[r2SCAN meta-GGA] Mn5Fe5Si6 (space group No. 38), (001)-oriented surface: surface energy = 2.02 J/m2
[r2SCAN meta-GGA] barite (BaSO4), (110)-oriented surface: surface energy = 0.50 J/m2
[r2SCAN meta-GGA] Ti2Cu3Al (space group P63/mmc), (10-12) surface: surface energy = 2.03 J/m2
[GGA-PBEsol] Pd3TiS4 (space group Pm-3n), (111) surface (remark: perhaps lowered by a distortion): surface energy = 0.16 J/m2
[r2SCAN meta-GGA] W3MnCo4B4 (space group No. 6), (11-1)-oriented surface: surface energy = 3.39 J/m2
[r2SCAN meta-GGA] NaCaMgAlSi4O12 (space group C2), (110) surface (remark: may be polar): surface energy = 1.25 J/m2
[GGA-PBEsol] MgNi6Ga (space group No. 123), (113)-oriented surface: surface energy = 2.01 J/m2
[r2SCAN meta-GGA] Hf2Ti5 (space group No. 166), (11-20)-oriented surface: surface energy = 1.97 J/m2